| formula | symmetry | case | theory | result | experimental value |
|---|---|---|---|---|---|
| CuTeI | P21/c | - | HSE06 hybrid DFT | calculated direct band gap 0.88 eV | CuTeI (I41/amd): optical gap 1.4 eV (single crystal, 298 K, spectral reflectance) |
| TaFeP | F-43m | temperature: 300 | r2SCAN meta-GGA | LTC in the direction of easiest heat flow at 300 K from the phonon Boltzmann equation at the r2SCAN level 38.78 W/(m K); 300 K lattice thermal conductivity (LTC) in the lowest-κ direction from r2SCAN Boltzmann transport calculations 38.78 W/(m K); κL,max/κL,min at 300 K (r2SCAN, BTE) 1.00; average LTC at 300 K excluding isotope scattering, from r2SCAN Boltzmann transport calculations 38.93 W/(m K); r2SCAN Boltzmann-equation mean phonon linewidth relative to frequency at 300 K 0.3 %; fraction of the phonon thermal conductivity carried by interband tunneling at 300 K (r2SCAN BTE) 0.0 % | - |